Computed values

## CdCN2 (cadmium cyanamide) (I-42d), (110) facet, 3.4 Å thick film
HSE06 hybrid DFT results
ionization energy: 6.1 eV